Computed values

## ZrHf₅N₆ [P6̄m2]
PBEsol results
remark: doubtful: it includes the strain energy of another functional's geometry
E_form: -1.87 eV per atom

## AlGa₂P₃ [Imm2], neutral Ga self-interstitial, relative to the pure elements, supercell of 30 atoms
PET-OMAD-S (machine-learned potential) results
energy of formation: 2.65 eV

## ZnCdMgO₃ [P3m1], (112̄0) face, 4.7 Å thick layer
r²SCAN results
remark: doubtful: it includes the strain energy of another functional's geometry
surface formation energy: 1.52 J m-2

## TaTe4 [P4/mcc], (110) surface, 14.1 Å film
PBEsol results
remark: doubtful: it includes the strain energy of another functional's geometry
surface formation energy: 0.28 J m-2

## Al₅Mo [R3̄c], Nb-on-Mo substitution, on 1 of 8 sublattice sites
PBE results
mean density of states in a window of roughly ±0.4 eV centred on EF: 0.237 states/eV per atom

## TiHfSi₂ [P2₁/m], (010) face, 7.4 Å thick layer
PBE results
work function: 3.51 eV

## Hf2PtNiSn2 [R3m]
PET-OMat-S (machine-learned potential) results
frequency of the lowest Γ-point optical mode (negative values denote imaginary frequencies): 87.65 cm^-1

## MnGa₂Se₄ (manganese gallium selenide) [I4̄2m], neutral interstitial H, simulation box of 28 atoms
PBE results
largest atomic shift in the host crystal: 0.247 Å

## MoV₂O₈, Hf-on-vanadium substitution (site 2 of 2) in a sheet, on 1 of 6 sublattice sites
PBE results
remark: doubtful
substitution energy E_sub: 0.01 eV

## chalcopyrite cadmium silicon arsenide
PBEsol results
unit cell dimension a: 5.875 Å
lattice parameter c: 10.96 Å
volumetric mass density: 5.096 g/cm^3
average nearest-neighbor distance ⟨dNN⟩: 2.430 Å
mean bond length at the Si site for 4-fold coordination: 2.366 Å
observed: a = 5.884, c = 10.882 Å (chalcopyrite, 298 K), density = 5.117 g/cm³ (chalcopyrite, X-ray)

## Ni₃PtGe₂Si₂ [Pm]
r2SCAN+rVV10 results
mean density of states in a window of roughly ±0.4 eV centred on EF: 0.286 states/eV per atom

## AlGa₂InO₆ [R3], neutral Ga-on-In antisite, simulation box of 40 atoms
HSE06@PBE results
calculated max. energy gap near EF: 4.264 eV
calculated occupied-unoccupied gap: 4.264 eV